{"formula": "LuScSiGeO7", "sg": "P1", "xc": "r2SCAN", "electron band mass [m₀]": 0.51}
{"formula": "Ca3Hg2", "case": "(100)-cut slab, approx. thickness 8 Å, Tl instead of the outermost Hg", "xc": "PBE", "computed band-gap energy [eV]": 0.00}
{"formula": "hexagonal Hf2Ta3NbN6", "sg": "P-6m2", "case": "W replacing Nb, sublattice concentration 1/4", "xc": "PBEsol", "density of electronic states g(E) within roughly 0.4 eV on either side of the Fermi level [states/eV per atom]": 0.272}
{"formula": "orthorhombic IrRuRh3NiAl6", "sg": "Fmmm", "xc": "PBE", "density [g/cm3]": 8.533, "average nearest-neighbor distance ⟨dNN⟩ [Å]": 2.563, "cell length a [Å]": 6.042, "length of lattice vector b [Å]": 8.406, "lattice parameter c [Å]": 25.21, "mean nearest-neighbour (NN) distance of ruthenium for a coordination number of 8 [Å]": 2.593}
{"formula": "AgCuIn4", "sg": "I422", "case": "neutral Ag vacancy, 24-atom cell, from the pure elements", "xc": "PBEsol", "defect formation enthalpy ΔHf [eV]": 0.45}
{"formula": "rhombohedral Al2NP", "sg": "R3m", "case": "neutral N interstitial, 28-atom supercell", "xc": "PBEsol", "remark": "doubtful: the moment doesn't fit the electron count, so bands are partly filled on this k-mesh", "total spin magnetic moment of the cell [μ_B]": 0.547, "maximum local spin moment [μ_B]": 0.045}
{"formula": "monoclinic hafnium zirconate", "sg": "P21/c", "case": "neutral Zr on the Hf site, pure-element reservoirs, 36-atom supercell", "xc": "LDA", "remark": "doubtful", "defect formation enthalpy ΔHf [eV]": 0.43}
{"formula": "rhombohedral BiSbSTe2", "sg": "R3m", "case": "Pb replacing Bi, Pb doping level: 25%", "xc": "r²SCAN+D3(BJ)", "computed widest gap in the density of states around EF [eV]": 0.607, "computed E_LUMO − E_HOMO [eV]": 0.000}
{"formula": "orthorhombic FeNiB2", "sg": "Pmn21", "xc": "PBEsol", "remark": "doubtful: it includes the strain energy of another functional's geometry", "E_form [eV per atom]": -0.41}
{"formula": "tetragonal ScAlN2", "sg": "I41/amd", "case": "(001) slab, 8.4 Å thick", "xc": "PBEsol", "computed band-gap energy [eV]": 1.25}
{"formula": "orthorhombic W2MoSi6", "sg": "Fmmm", "case": "(100) slab, 9.1 Å thick", "xc": "WC", "remark": "doubtful: it includes the strain energy of another functional's geometry", "surface energy [J m⁻²]": 2.56}
{"formula": "monoclinic HfTa2Nb2C5", "sg": "Cm", "case": "neutral C vacancy (site 1 of 5), 30-atom supercell", "xc": "PBEsol", "density of electronic states g(E) within roughly 0.4 eV on either side of the Fermi level [states/eV per atom]": 0.328}
{"formula": "tetragonal GaAlP2", "sg": "P-4m2", "case": "(100) slab, 9.6 Å thick", "xc": "HSE06@PBE", "valence band maximum below the vacuum level [eV]": 5.96}
{"formula": "M'-yttrium orthotantalate", "case": "neutral Y vacancy, 24-atom supercell", "xc": "HSE06@PBE", "remark": "doubtful", "total spin magnetic moment of the cell [μ_B]": 3}
{"formula": "tetragonal YRu2Si2", "sg": "I4/mmm", "case": "(100) slab, 4.1 Å thick", "xc": "r2SCAN", "remark": "doubtful: it includes the strain energy of another functional's geometry", "surface energy [J m⁻²]": 2.36}
{"formula": "trigonal AlIn2Ga9Se3S9", "sg": "P31m", "xc": "PBE+D3(BJ)", "harmonic mean of the directional hole effective masses [m₀]": 0.375, "InGa3SeS3–AlGa3SeS3 mixing energy (P3m1 endmembers as reference) [meV/atom]": -7.549}
{"formula": "rhombohedral GaAl2N3", "sg": "R3", "case": "Sn replacing Ga (site 1 of 2), sublattice concentration 1/8", "xc": "MACE-MPA-0 (machine-learned potential)", "substitutional energy [eV]": 1.78}
{"formula": "InAl4Sb5", "sg": "P1", "case": "neutral Al vacancy (site 3 of 4), 30-atom cell", "xc": "r2SCAN", "maximum local spin moment [μ_B]": 0.120}
{"formula": "orthorhombic CoCu3", "sg": "Pmmm", "case": "(110) slab, 6.1 Å thick", "xc": "PBEsol", "surface energy [J m⁻²]": 1.80}
{"formula": "orthorhombic GeSnO4", "sg": "Cmmm", "case": "(010) slab, 13.1 Å thick", "xc": "PBE", "remark": "doubtful: it includes the strain energy of another functional's geometry", "surface energy [J m⁻²]": 0.93}
{"formula": "rock-salt cadmium monoxide", "case": "(001) slab, 9.4 Å thick", "lab value": "bulk CdO (rocksalt, Fm-3m): band gap = 0.84 eV (300 K, indirect)", "xc": "r2SCAN", "computed band-gap energy [eV]": 0.29}
{"formula": "m-zirconium(IV) oxide", "case": "(001) slab, 7.8 Å thick", "xc": "PBEsol", "valence band maximum below the vacuum level [eV]": 7.16}
{"formula": "rh-diindium trioxide", "case": "(0001) slab, 4.8 Å thick", "lab value": "In2O3 (Ia-3): electron affinity = 4.5 eV", "xc": "PBEsol", "electron affinity χ [eV]": 4.38}
{"formula": "H2CdO2", "case": "atomically thin sheet", "xc": "LDA", "cell length a [Å]": 3.465, "thickness between the outermost atoms [Å]": 4.116}
{"formula": "trigonal In3Al3SbP2As3", "sg": "P31m", "case": "(10-10) slab, 18.6 Å thick", "xc": "PBEsol", "computed minimum direct energy gap [eV]": 0.983}
{"formula": "pyrite-type tin(IV) oxide", "case": "(001) slab, 7.8 Å thick", "xc": "SevenNet-0 (machine-learned potential)", "surface energy [J m⁻²]": 1.32}
{"formula": "trigonal Ga3AsSb2", "sg": "P3m1", "case": "neutral As vacancy, pure-element reservoirs, 24-atom supercell", "xc": "LAK", "remark": "doubtful: it includes the strain energy of another functional's geometry", "defect formation enthalpy ΔHf [eV]": 2.96}
{"formula": "orthorhombic InAl2Sb3", "sg": "Imm2", "case": "(100) slab, 8.9 Å thick", "xc": "PBEsol", "electron affinity χ [eV]": 4.09}
{"formula": "In2Ga2As3Sb", "sg": "R3m", "case": "(11-20) surface, 4.2 Å film", "xc": "PBEsol", "surface energy [J m⁻²]": 0.45}
{"formula": "trigonal SnSi5C6", "sg": "P3m1", "case": "neutral H interstitial, pure-element reservoirs, 36-atom supercell", "xc": "PBE", "defect formation enthalpy ΔHf [eV]": 2.22}
{"formula": "α-quartz silicon(IV) oxide", "sg": "P3221", "case": "(0001) slab, 5.5 Å thick", "lab value": "SiO2 (quartz, P3121): mean surface energy = 0.78 J/m² (powder)", "xc": "PW91", "remark": "doubtful: it includes the strain energy of another functional's geometry", "surface energy [J m⁻²]": 2.29}
{"formula": "tetragonal palladium monoselenide", "sg": "P42/m", "xc": "PBEsol", "E_form [eV per atom]": -0.33}